Simulation summary

* beta-Si3N4 (P63/m), P on Si's site, charge +1, no free-carrier scattering, averaged over directions: HSE06 (partly with r²SCAN force constants) + T-matrix and Boltzmann transport (remark: the same calculation in r2SCAN missed its lab check on dopants that give free carriers; the defect's scattering is probably a little low; this method makes the pure crystal's conductivity far too high) lattice thermal conductivity at room temperature for a defect concentration of 1 × 10¹⁷ cm⁻³ 204 W m⁻¹ K⁻¹, phonon heat conductivity for 1 × 10¹⁸ defects per cubic centimetre at room temperature 204 W m⁻¹ K⁻¹, 300 K lattice thermal conductivity at a defect density of 1E19 cm-3 202 W m⁻¹ K⁻¹, lattice contribution to the thermal conductivity at room temperature with 1 × 10²⁰ defects per cm³ 187 W m⁻¹ K⁻¹, phonon heat conductivity for 1 × 10²¹ defects per cubic centimeter at room temperature 126 W m⁻¹ K⁻¹
* MgO (Fm-3m), Mn on Mg's site, neutral, 5 unpaired electrons: r²SCAN + T-matrix and Boltzmann transport (remark: this method missed its lab check; leaves out scattering by the defect's spin or reorientation) lattice thermal conductivity at room temperature for a defect concentration of 1 × 10¹⁷ cm⁻³ 53.8 W m⁻¹ K⁻¹, phonon heat conductivity for 1 × 10¹⁸ defects per cubic centimetre at room temperature 53.6 W m⁻¹ K⁻¹, 300 K lattice thermal conductivity at a defect density of 1E19 cm-3 52.4 W m⁻¹ K⁻¹, lattice contribution to the thermal conductivity at room temperature with 1 × 10²⁰ defects per cm³ 45.6 W m⁻¹ K⁻¹, phonon heat conductivity for 1 × 10²¹ defects per cubic centimeter at room temperature 28.5 W m⁻¹ K⁻¹
* alpha-Al2O3 (R-3c), As on O's site, charge +5, As relaxed off the site, like an interstitial beside a vacancy, no free-carrier scattering, averaged over directions: r²SCAN + T-matrix and Boltzmann transport (remark: this method missed its lab check on dopants that give free carriers; the defect's scattering is probably a little low; rough, as it's largely extrapolated to long waves) phonon heat conductivity for 1 × 10²¹ defects per cubic centimeter at room temperature 7.78 W m⁻¹ K⁻¹
* 4H-SiC (P63mc), Pt on C's site, 4H polytype, quasi-cubic (k) C site, neutral, 1e20 defects/cm³, averaged over directions: r²SCAN + T-matrix and Boltzmann transport (remark: this method missed its lab check) κL (300 K, defect mass perturbation only) 131 W m⁻¹ K⁻¹, lattice thermal conductivity κL at room temperature including only the force-constant perturbation of the defect 224 W m⁻¹ K⁻¹
* zinc-blende boron nitride, F_i center, charge +1, no free-carrier scattering: PBEsol (partly with r²SCAN force constants) + T-matrix and Boltzmann transport (remark: the same calculation in r2SCAN missed its lab check on dopants that give free carriers; the defect's scattering is probably a little low; from a small supercell, whose images affect the defect strongly) lattice thermal conductivity at room temperature for a defect concentration of 1 × 10¹⁷ cm⁻³ 867 W m⁻¹ K⁻¹, phonon heat conductivity for 1 × 10¹⁸ defects per cubic centimetre at room temperature 855 W m⁻¹ K⁻¹, 300 K lattice thermal conductivity at a defect density of 1E19 cm-3 770 W m⁻¹ K⁻¹, lattice contribution to the thermal conductivity at room temperature with 1 × 10²⁰ defects per cm³ 472 W m⁻¹ K⁻¹, phonon heat conductivity for 1 × 10²¹ defects per cubic centimeter at room temperature 176 W m⁻¹ K⁻¹
* diamond (carbon), Mo_C center, charge -1, 1 unpaired electron, no free-carrier scattering, 1e20 defects/cm³: r²SCAN + T-matrix and Boltzmann transport (remark: this method missed its lab check on dopants that give free carriers; leaves out scattering by the defect's spin or reorientation; rough, as its electronic state depends on the k-points; the force constants are rough) κL (300 K, defect mass perturbation only) 553 W m⁻¹ K⁻¹, lattice thermal conductivity κL at room temperature including only the force-constant perturbation of the defect 686 W m⁻¹ K⁻¹
* monoclinic gallium(III) oxide, In_Ga center, octahedral Ga site, neutral, 1e20 defects/cm³, averaged over directions: HSE06 (partly with r²SCAN force constants) + T-matrix and Boltzmann transport (remark: the same calculation in r2SCAN missed its lab check) κL (300 K, defect mass perturbation only) 15.7 W m⁻¹ K⁻¹, lattice thermal conductivity κL at room temperature including only the force-constant perturbation of the defect 15.7 W m⁻¹ K⁻¹
* zinc-blende gallium(III) phosphide (No. 216), Zr_Ga center, charge +1, no free-carrier scattering, 1e20 defects/cm³: r²SCAN + T-matrix and Boltzmann transport (remark: this method missed its lab check on dopants that give free carriers; the defect's scattering is probably a little low) LTC at room temperature with a 20 nm boundary MFP 6.00 W m⁻¹ K⁻¹, LTC at room temperature with a 100 nm boundary MFP 12.4 W m⁻¹ K⁻¹, LTC at room temperature with a 1000 nm boundary MFP 22.6 W m⁻¹ K⁻¹
* monoclinic zirconium dioxide (No. 14), Mg_Zr center, charge -2, no free-carrier scattering, 1e20 defects/cm³, averaged over directions: HSE06 (partly with r²SCAN force constants) + T-matrix and Boltzmann transport (remark: the same calculation in r2SCAN missed its lab check on dopants that give free carriers; the defect's scattering is probably a little low; the host's anharmonic force constants fit less well than usual) lattice thermal conductivity κL at room temperature including only the force-constant perturbation of the defect 8.91 W m⁻¹ K⁻¹
* baddeleyite-type hafnia, P_Hf center, charge -1, P relaxed off the site, no free-carrier scattering, averaged over directions: PBEsol (partly with r²SCAN force constants) + T-matrix and Boltzmann transport (remark: the same calculation in r2SCAN missed its lab check on dopants that give free carriers; the defect's scattering is probably a little low; the host's anharmonic force constants fit less well than usual) lattice thermal conductivity at room temperature for a defect concentration of 1 × 10¹⁷ cm⁻³ 13.1 W m⁻¹ K⁻¹, phonon heat conductivity for 1 × 10¹⁸ defects per cubic centimetre at room temperature 13.1 W m⁻¹ K⁻¹, 300 K lattice thermal conductivity at a defect density of 1E19 cm-3 12.9 W m⁻¹ K⁻¹, lattice contribution to the thermal conductivity at room temperature with 1 × 10²⁰ defects per cm³ 11.1 W m⁻¹ K⁻¹, phonon heat conductivity for 1 × 10²¹ defects per cubic centimeter at room temperature 6.25 W m⁻¹ K⁻¹
* wurtzite aluminum nitride (No. 186), Re_Al center, neutral, 1e20 defects/cm³, averaged over directions: r²SCAN + T-matrix and Boltzmann transport (remark: this method missed its lab check) LTC at room temperature with a 20 nm boundary MFP 27.1 W m⁻¹ K⁻¹, LTC at room temperature with a 100 nm boundary MFP 51.0 W m⁻¹ K⁻¹, LTC at room temperature with a 1000 nm boundary MFP 70.8 W m⁻¹ K⁻¹
* cassiterite (stannic oxide), Li_Sn center, charge -3, no free-carrier scattering, 1e20 defects/cm³, averaged over directions: r²SCAN + T-matrix and Boltzmann transport (remark: this method missed its lab check on dopants that give free carriers) κL (300 K, defect mass perturbation only) 39.7 W m⁻¹ K⁻¹